compound, system, functional, "supercell dipole moment change due to adsorption, positive when the positive end points to the vacuum [e Å]", vibrational zero-point term in the adsorption energy [eV], "harmonic entropy change of adsorption, ΔS_ads(250 °C, 1 bar) [J/(mol K)]"
OCH3-terminated α-cristobalite SiO2(101) (4.9 OCH3/nm²), "MoOCl4 adsorbed, cell footprint 1.63 nm²", r²SCAN+rVV10, -0.51, 0.02, -180